Formula & Space group & Theory & Result \\
\hline
Cs2RbLuCl6 & Fm-3m & r2SCAN+rVV10 & distance between the nearest lutetium and chlorine atoms 2.56 Å; distance between the nearest rubidium and chlorine atoms 3.04 Å; distance between the nearest cesium and chlorine atoms 3.97 Å \\
CdS$_2$O$_6$F$_2$ (cadmium fluorosulfate) & P$\bar{3}$ & r2SCAN+rVV10 & distance between the nearest sulfur and oxygen atoms 1.45 Å; distance between the nearest sulfur and fluorine atoms 1.56 Å; distance between the nearest cadmium and oxygen atoms 2.27 Å \\
Sr$_3$NiInO$_6$ & C2/c & r2SCAN+U & distance between the nearest nickel and oxygen atoms 1.92 Å; distance between the nearest indium and oxygen atoms 2.15 Å; distance between the nearest strontium and oxygen atoms 2.48 Å \\
Rh$_2$Se$_3$ & Pbcn & r2SCAN & distance between the nearest rhodium and selenium atoms 2.44 Å \\
H-type lanthanum pyrosilicate & - & r2SCAN & distance between the nearest silicon and oxygen atoms 1.60 Å; distance between the nearest lanthanum and oxygen atoms 2.40 Å \\
Y$_2$Cu$_2$O$_5$ & Pna2$_1$ & r2SCAN & distance between the nearest copper and oxygen atoms 1.92 Å; distance between the nearest yttrium and oxygen atoms 2.22 Å \\
MgHg$_2$Cd$_2$Se$_5$ & I$\bar{4}$m2 & r2SCAN+rVV10 & distance between the nearest magnesium and selenium atoms 2.57 Å; distance between the nearest cadmium and selenium atoms 2.64 Å; distance between the nearest mercury and selenium atoms 2.66 Å \\
TaRhTe$_2$ & P2$_1$/c & r2SCAN+rVV10 & nearest-neighbour Rh–Rh distance 2.61 Å; distance between the nearest rhodium and tellurium atoms 2.61 Å; distance between the nearest rhodium and tantalum atoms 2.68 Å \\